Task: estimate the PBE0-D3(BJ) result for gaseous MoO(OtBu)4.
Answer: magnitude of the dipole moment 0.42 D, HOMO energy, E_HOMO -7.30 eV, calculated energy difference between the LUMO and the HOMO 4.70 eV, zero-point energy (ZPE) 1330.8 kJ mol⁻¹, absolute entropy at 298 K (standard state) 767 J/(mol K) and harmonic IR peak position of the most intense band 976 cm^-1

Q: What does scalar-relativistic r2SCAN give for an isolated neutral Mn–W atom pair (lowest electronic state found, positive if the W end is positive)?
A: The dipole moment at a separation of 1.3 Å is 0.08 D, the dipole moment at a separation of 1.4 Å is 0.04 D, the dipole moment at a separation of 1.5 Å is 0.02 D, the dipole moment at a separation of 1.6 Å is -0.03 D, the dipole moment at a separation of 1.8 Å is -0.33 D and the dipole moment at a separation of 2 Å is -0.87 D.

Q: What does ωB97M-V without VV10//ωB97X-D3(BJ) give for gaseous HfCl3(OEt) (name: trichloro(ethoxo)hafnium)?
A: The magnitude of the dipole moment is 3.51 D.

Q: What does ωB97M-V without VV10//ωB97X-D3(BJ) give for gaseous Ru(CO)4(NMe3) (name: tetracarbonyl(trimethylamine)ruthenium)?
A: The magnitude of the dipole moment is 5.10 D.

Task: estimate the ωB97X-D3(BJ) result for gaseous RhH(SiHCl2)(C2H4)Cp.
Answer: permanent electric dipole moment (μ) 4.64 D

Q: What does scalar-relativistic r2SCAN give for an isolated neutral B–Mo atom pair (lowest electronic state found, positive if the Mo end is positive)?
A: The dipole moment at a separation of 0.4 Å is 1.50 D, the dipole moment at a separation of 0.45 Å is 1.80 D, the dipole moment at a separation of 0.5 Å is 2.11 D, the dipole moment at a separation of 0.6 Å is 2.69 D, the dipole moment at a separation of 0.7 Å is 3.10 D and the dipole moment at a separation of 0.8 Å is 3.34 D.

Q: What does scalar-relativistic r2SCAN give for an isolated pair of neutral P and Re atoms (lowest electronic state found, positive if the Re end is positive)?
A: The dipole moment at a separation of 1.2 Å is -1.44 D, the dipole moment at a separation of 1.3 Å is -0.80 D, the dipole moment at a separation of 1.4 Å is -0.38 D, the dipole moment at a separation of 1.5 Å is 0.16 D, the dipole moment at a separation of 1.6 Å is 0.54 D and the dipole moment at a separation of 1.8 Å is 1.06 D.

Task: estimate the ωB97X-D3(BJ) result for gaseous MoO2(CH2SiH2CH2SiH2Br)Br.
Answer: permanent electric dipole moment (μ) 3.34 D